Computed values

DFT (r2SCAN) run on CaTiN₂ (space group No. 129) finished: heat of formation = -1.6 eV per atom
DFT-PBEsol run on YTi₂AlC (space group No. 123) finished: heat of formation = -0.4 eV per atom
rVV10 run on 2H-SnS2 (space group P-3m1), -0.8% biaxial strain in the (10-10) plane finished: strain energy = 0.776 meV atom⁻¹, mean biaxial stress (tension positive) = -0.671 GPa
r2SCAN+rVV10+SOC run on Mg2Zn3S4Te (space group R3m), +1.5% biaxial strain in the (0001) plane finished: atomic volume = 23 A^3/atom
DFT (r2SCAN) run on ScPO₄ (space group No. 14) finished: hole conductivity effective mass (directional harmonic mean) = 1.161 m_e
DFT (r2SCAN) run on Sr₂Au₂GeSi (space group No. 99) finished: D(E) averaged from about 0.2 eV below to about 0.2 eV above EF = 0.533 states/eV per atom, isotropically averaged Drude plasma energy = 3.904 eV, ħω_p,ab = 4.601 eV, ωp ∥ c = 1.838 eV, ρ0λ averaged over transport directions = 17.23 10⁻¹⁶ Ω m², ρλ figure of merit for basal-plane transport = 12.42 10⁻¹⁶ Ω m²
MN15-L run on CsRbH4N2 (space group Pm) finished: theoretical lowest direct band-gap energy E_dir = 1.959 eV
rev-vdW-DF2 run on Ti3MoCu2 (space group P-3m1) (remark: doubtful: it includes the strain energy of another functional's geometry) finished: heat of formation = -0.1 eV per atom
hybrid DFT (HSE06) run on MgInNO (space group No. 26) finished: theoretical bandgap energy = 1.8 eV
HSE03 run on LaAuNiZn (space group R3m) finished: D(E) averaged from about 0.2 eV below to about 0.2 eV above EF = 0.516 states/eV per atom, average Fermi velocity = 5.404 10⁵ m/s
DFT (r2SCAN) run on Zr₂N₂O (space group No. 139) (remark: without LO-TO splitting) finished: ω_max(Γ) = 760 cm-1
hybrid DFT (HSE06) run on CoPtB₂ (space group No. 38), fixed CoNiB₂ cell (remark: without LO-TO splitting) finished: ω_max(Γ) = 875 cm-1